DFT results

monoclinic HfO2 [P21/c], Si on Hf's site, neutral, Si relaxed off the site by PBEsol (partly with r²SCAN force constants) + T-matrix (remark: not checked against measurements; the host's anharmonic force constants fit less well than usual; rough, as an atom is too loosely held to be harmonic) -> resonant frequency of phonon–defect scattering 0.77 THz
LiNbO3-type TaLiO3, Mo at an interstitial site (Mo_{i}) by r²SCAN with HSE06 band edges (remark: a lower state may be missing; a further charge may be stable; the guest may have taken a host atom's site) -> maximum stable charge state 6 e
amorphous indium gallium oxide with an atomic In:Ga ratio of 3:1, O atom (bonded to 2 In and 1 Ga at 1.86 to 2.17 Å), defect-free, quenched sample 4 by HSE06 on r²SCAN geometries (remark: such values missed their lab check; a learned potential made the glass) -> ¹⁷O QCC (C_Q) 5.81 MHz
gaseous LuH3⁻, doublet, anion of: lutetium trihydride by ωB97X-D3(BJ) -> zero point energy (ZPE) 0.342 eV
hydroxylated m-ZrO2(-111), bridging OH coverage 4.5 nm⁻², tricarbonyl(trimethylenemethane)ruthenium adsorbed on a full inhibitor layer of butanal (bound by butanal + H* → C4H9O*; 3.0 per nm²), less one molecule per cell,, 1.33 nm² cell, gas at 10 Pa by transition-state theory on r²SCAN+rVV10 (remark: not checked against measurements; with estimated vibrations) -> log10 of the equilibrium fractional coverage by the intact molecule at 250 °C, ignoring reactions -5.2
Pca2_1 ZrO2 (100) slab in vacuum (6 cation layers), polar axis c, 1×2 cell, bare, doped with 2 Al for Zr and 1 O vacancy per 51 Å² cell, dopants in the outermost cation layer by one-shot HSE06 on r²SCAN+rVV10 orbitals and geometries (remark: not checked against measurements) -> Al solution energy referenced to α-Al2O3 and m-ZrO2 0.026 eV per Al
a-SiO2 slab with 4.1 surface OH per nm², tricarbonyl(2,3-dimethylbutadiene)ruthenium adsorbed on a full inhibitor layer of bis(dimethylamino)dimethylsilane (bound by SiMe2(NMe2)2 + H* → SiC4H12N* + C2H7N; 2.1 per nm²), 1.45 nm² cell, gas at 10 Pa by transition-state theory on rev-vdW-DF2//r²SCAN+rVV10 (remark: not checked against measurements; one patch of a glass that a learned potential made; the slab has a lower form; with estimated vibrations) -> log10 of the equilibrium fractional coverage by the intact molecule at 250 °C, ignoring reactions -8.8
parallel H-MoTe2 homobilayer along the lateral displacement pathway from AbA BcB to AbA CaC, under a vertical pressure of 4 GPa, sites lettered from the bottom, anions in capitals by DFT-LDA (remark: not checked against measurements) -> shear domain wall energy (Frenkel-Kontorova model) 1.658 eV/nm, line energy of a tensile domain wall in the Frenkel-Kontorova model 2.637 eV/nm, tensile domain wall width (Frenkel-Kontorova model) 3.03 nm
D022 TaAl3, D022 structure by HSE06 hybrid DFT (remark: not checked against measurements) -> ρ₀λ product along a (constant mean free path approximation) 73.3 ×10⁻¹⁶ Ω m², resistivity–mean free path product for transport along c, constant-λ approximation 68.9 ×10⁻¹⁶ Ω m², ρλ averaged over directions at constant λ 71.7 ×10⁻¹⁶ Ω m²
polar orthorhombic (Pca21) HfO2 with Si on 6.25% of the cation sites, (001) film at -3% biaxial strain, one quasi-random Hf30Si2O64 cell by r²SCAN+rVV10 -> volume per cation 31.72 Å^3, mean anion polar displacement (fluorite reference) 0.278 Å, mean biaxial stress (tension positive) -12.5 GPa
bare (111) face of platinum, inhibitor layer of bis(dimethylamino)dimethylsilane (bound by SiMe2(NMe2)2 → SiC6H17N2* + ½ H2), 1.67 nm² cell by optB88-vdW//r²SCAN+rVV10 (remark: r2SCAN+rVV10 missed its lab check on layers' densities and losses; another form might fill its gaps) -> saturation density of molecules, until sites are exhausted or further molecules bind over 1.2 eV more weakly than the first 1.2 molecules per nm²
diamond cubic Si [Fd-3m], Mn on Si's site, neutral, 3 unpaired electrons, 1e20 defects/cm³ by PBEsol (partly with r²SCAN force constants) + T-matrix and Boltzmann transport (remark: the same calculation in r2SCAN missed its lab check; leaves out scattering by the defect's spin or reorientation; rough, as its electronic state depends on the k-points; rough, as an atom is too loosely held to be harmonic) -> κ_L at 200 K 31.4 W/(m K), κ_L at 400 K 24.0 W/(m K), κ_L at 600 K 18.9 W/(m K)
a-InGaZnO4 model prepared by cooling at 3 K/ps, In atom (bonded to 5 O; 3.39 Å from the defect) at an O vacancy holding one H (charge -1; as H on metal; the missing O was bonded to 3 Ga; nearest metals Ga at 1.9 Å, Ga at 2.4 Å, Ga at 2.5 Å, Ga at 2.7 Å and Zn at 3.4 Å) by r2SCAN meta-GGA (remark: not checked against measurements; a learned potential made the glass; it may ionize in a larger cell; metals trap two of the electrons, and in HSE06 such forms are almost never as stable as charge +1; without the cell's charged background, about 0.2 eV higher per unit of positive charge; with the core hole its sign may differ) -> initial-state In 1s binding energy relative to the average for indium in the defect-free film -0.09 eV, In 1s binding energy shift without final-state effects, relative to the same atom in the absence of the defect -0.09 eV
Ni3SrGe2 [P6_3/mmc] by TASK (remark: not checked against measurements) -> ρ₀λ product along a (constant mean free path approximation) 9.11 ×10⁻¹⁶ Ω m², resistivity–mean free path product for transport along c, constant-λ approximation 149 ×10⁻¹⁶ Ω m², ρλ averaged over directions at constant λ 13.3 ×10⁻¹⁶ Ω m²
IrI3/IrSi(011), Si-terminated, axes b < a < c by rev-vdW-DF2 (remark: this method missed its lab check on binding energies) -> free energy of adsorption with harmonic vibrational contributions at 200 °C and 10 Pa -3.82 eV, free energy of adsorption with harmonic vibrational contributions at 300 °C and 10 Pa -3.52 eV, free energy of adsorption with harmonic vibrational contributions at 400 °C and 10 Pa -3.22 eV
amorphous Al2O3 on an amorphous SiO2 substrate, O atom (bonded to 1 Si at 1.72 Å and 2 Al at 1.83 to 1.85 Å; 4.2 Å from the defect's centre; 1.3 Å into the amorphous Al2O3 from the interface) at an O vacancy with added F (charge -1; 1.1 Å into the amorphous Al2O3 from the interface) in a stack by HSE06 hybrid DFT (remark: one small model of the interface; atoms move off their sites) -> q_O (IAO, ground state) -0.88 e
threefold-coordinated Ga with a dangling bond, bonded to two As and one O, near the interface of Al2O3 on the Ga-terminated GaAs(001) surface, 0.5 Å into the GaAs from interface 2, the lower cation-terminated (001) face of GaAs against Al2O3 by TASK (remark: one site in one model; the same calculation in HSE06 failed its lab check on Si and SiC) -> +1/0 CTL relative to the GaAs VBM 0.64 eV, 0/-1 CTL relative to the GaAs VBM 1.07 eV
Cu/ZrN(100) (single adatom, bare surface) by RPBE (remark: the same calculation in r2SCAN+rVV10 missed its lab check on metal adatoms; the program warned about an electronic state) -> adatom binding energy relative to the free atom (negative = bound) -1.837 eV
interstitial O2 in a-InGaZnO with In:Ga:Zn = 5:1:3, at a site beside a void where it rests at charge 0 as a triplet O2 molecule, with O bonded to no metal, and O bonded to In at 2.59 Å by HISS (remark: a learned potential made the glass; not checked against measurements, and a related check on crystals missed; one site in one model) -> (0/2-) charge transition level below the CBM 0.60 eV, (0/-) charge transition level below the CBM 0.87 eV, (-/2-) charge transition level below the CBM 0.32 eV
a-Al2O3 slab with 7.2 surface OH per nm², reaction O-H* + MoO2Cl2 → O-MoO2Cl* + HCl at a full inhibitor layer of HCOOH (bound by HCOOH + OH* → CHO2* + H2O; 4.5 per nm²), less one molecule per cell,, 1.11 nm² cell by ωB97M-V//r²SCAN+rVV10 (remark: not checked against measurements; an unconfirmed saddle; one patch of a glass that a learned potential made; the slab has a lower form) -> TS energy relative to separated reactants 0.33 eV, E_TS − E_IS, with the adsorbed state as initial state (IS) 1.21 eV
gas-phase dissociative electron attachment e⁻ + GaMeBr → GaBr + CH3⁻ by CCSD(T)//ωB97X-D3(BJ) (remark: not checked against measurements) -> 0 K thermochemical threshold energy 0.78 eV
Ru(10-15) slab with adsorbed cyclo[C(CH(CH3)2)CHCC(CH3)(O)CHCH] by rev-vdW-DF2 (remark: this method missed its lab check) -> energy of formation from CH4(g), H2O(g) and H2(g) 6.80 eV
amorphous gallium zinc oxide with an atomic Ga:Zn ratio of 1:5, Ga atom (bonded to 4 O; 3.52 Å from the defect) at an O vacancy holding two H (charge 0; as two H on metals; the missing O was bonded to 4 Zn; nearest metals Zn at 1.7 Å, Zn at 1.8 Å, Zn at 2.8 Å, Zn at 2.9 Å and Zn at 3.7 Å) by LAK on r²SCAN geometries (remark: such values missed their lab check; a learned potential made the glass; the sign means little, as η is near 1) -> ⁷¹Ga NMR quadrupolar coupling parameter C_Q -12.6 MHz
GaN(0001) with 75% F coverage relative to the top-layer Ga sites, surface Ga atom (bonded to F and 3 N; 1.7 Å below the surface's top heavy atom; one of 3 alike) by r²SCAN+rVV10 (remark: the slab has an unscreened polarization field) -> bond distance R(Ga–F) 1.77 Å, shortest Ga-N bond distance 1.95 Å, largest bonded Ga–N distance 1.97 Å
the aqueous cleavage of the Si-F bond of SiH3-F by water, 3 further explicit waters, in pure water, associative path by r²SCAN-D4/SMD//B3LYP-D4 (remark: this method missed its lab check; the change with temperature is unreliable) -> log10(k_Eyring/s⁻¹) per bond at 80 °C in pure water 4.2, log10(k_Eyring/s⁻¹) per bond at 160 °C in pure water 4.4
reaction of H3PO4 with Si(OH)3–OSi(OH)3 (model compound for SiO2) that cleaves the Si–O linkage in aqueous solution, 3 further explicit waters, etchant at 1 mol/L, associative path by B3LYP-D4/C-PCM (remark: this method missed its lab check) -> G(top) − G(bottom) at 25 °C for the two points that set the ωB97M-V barrier 66.7 kJ mol⁻¹
Si3N4(0001) (beta phase) with surface concentrations of 6.0 × 10¹⁴ F/cm² and 6.0 × 10¹⁴ NH/cm², ligand transfer F* + Si(CH3)4 → CH3* + SiF(CH3)3, which hands CH3 to a top Si atom (originally bonded to 3 N and 1 F), 1.50 nm² cell by transition-state theory on ωB97M-V//r²SCAN+rVV10 with a CCSD(T) cluster correction (remark: r2SCAN+rVV10 missed its lab check on barriers; a lower path may exist) -> log10 of the rate constant (s⁻¹) from the adsorbed state at 150 °C -30.3, log10 of the rate constant (s⁻¹) from the adsorbed state at 250 °C -22.1, log10 of the rate constant (s⁻¹) from the adsorbed state at 350 °C -16.5
amorphous indium gallium zinc oxide with an atomic ratio of In:Ga:Zn = 5:1:6, O atom (neighbours Zn at 1.88 Å (which has 4 O), Zn at 1.94 Å (4 O), Zn at 2.00 Å (4 O), In at 2.20 Å (6 O); 2.39 Å from the defect) at interstitial H (charge 0; as H on metal; nearest metals Zn at 1.7 Å, In at 2.3 Å, In at 2.5 Å, In at 3.1 Å and Zn at 3.2 Å) by HSE06 on r²SCAN geometries (remark: a learned potential made the glass; the structure isn't a minimum in HSE06; this form is never the stable one in HSE06) -> local s spin magnetization inside the PAW sphere 0.004 electrons, p-projected spin density integrated over the atomic PAW sphere 0.094 electrons
bare Ru(0001) as against amorphous HfO2 with 6.7 × 10¹⁴ OH/cm², initial uptake of bis(cyclopentadienyl)dimethylhafnium with no inhibitor, precursor at 10 Pa by transition-state theory on optB88-vdW//r²SCAN+rVV10 (no better than guessing on published processes) (remark: r2SCAN+rVV10 missed its lab check on sticking probabilities; first steps on ideal surfaces, not a film's selectivity; one patch of a glass that a learned potential made; the limits are for a further step that takes 1 s or no time; this approach missed its lab check on selectivity; uptake on Ru(0001) may be too high) -> lower limit of log_10[R_uptake(Ru(0001))/R_uptake(HfO2)] at 150 °C 0.0, upper bound on log10 of the uptake-rate ratio, Ru(0001) to HfO2, at 150 °C 1.5
metal-ferroelectric-metal stack of (001)-oriented P4mm BaTiO3 and Pd(001) electrodes at zero bias, 16 cation planes thick, ending in TiO2 below and BaO above, fcc Pd strained to fit the film, abrupt single-domain model, polarized toward the top interface, at the interface that the polarization points away from by r²SCAN+rVV10 (remark: not checked against measurements) -> 2D density of O(film)···Pd(electrode) close contacts 12.7 per nm², d_min(O_film–Pd_electrode) 2.12 Å, average O(film)–Pd(electrode) contact distance 2.12 Å, 2D density of Ti(film)···Pd(electrode) close contacts 25.4 per nm², d_min(Ti_film–Pd_electrode) 2.98 Å, average Ti(film)–Pd(electrode) contact distance 2.98 Å
amorphous HfO2 on an amorphous In2O3 substrate, Hf atom (bonded to 7 O at 2.04 to 2.36 Å; 0.7 Å into the amorphous HfO2 from the interface) in a stack by HSE06 ΔSCF (remark: atoms' shifts narrowly missed their lab check; one small model of the interface; the frozen core made Hf's shifts 21% too large in test molecules) -> Hf 4f XPS peak shift towards higher binding energy from the average position inside the amorphous HfO2 0.05 eV
reaction Sc(Me-amd)Cp2* → Sc(cyclo[CCHCHCHCH])(Me-amd)(Cp)* + H* on Al/Sc-terminated Al3Sc(111), Me-amd: N,N'-dimethylacetamidinate by harmonic transition-state theory on RPBE//rev-vdW-DF2 (remark: a lower path, on which other bonds change too, may exist) -> log10 of the reverse rate coefficient in s⁻¹ per surface site at 300 °C, for unit coverages of the reacting species 2.1, reactive sticking coefficient at 300 °C (log10) -17.9